Computed values

[r2SCAN] tetragonal silver cadmium aluminum selenide (AgCd2AlSe4) [I-42m], (001) surface: surface energy σ = 0.43 J/m2
[r2SCAN+rVV10] (31-1)-oriented monoclinic sulfur(VI) fluoride surface: surface energy σ = 0.12 J/m2
[r2SCAN] (111)-oriented cubic intermetallic MnPd7 surface [Fm-3m]: surface energy σ = 1.54 J/m2
[r2SCAN] (321)-oriented cubic tetracalcium trialuminate sulfate surface (remark: may be polar): surface energy σ = 1.27 J/m2
[r2SCAN] V2Ru3In [P4/mmm], (001) surface: surface energy σ = 1.55 J/m2
[r2SCAN+rVV10] (210)-oriented tetragonal intermetallic Zr4Ir surface [I4/m]: surface energy σ = 1.97 J/m2
[r2SCAN] monoclinic calcium holmium vanadium oxide (CaHoV2O6) [Pc], (100) surface: surface energy σ = 1.50 J/m2
[r2SCAN+rVV10] (310)-oriented monoclinic Rb2 Se4 Te1 surface [C2/m]: surface energy σ = 0.34 J/m2